Calculations on chalcopyrite zinc silicon diarsenide (at 2 GPa) with GGA-PBEsol (remark: without LO-TO splitting) yield a highest zone-center phonon of 401 cm⁻¹.

With HSE, we obtain for rhombohedral AlH3Na3Sb3Sc2 [R3] (remark: without LO-TO splitting) a highest zone-center phonon of 1497 cm⁻¹.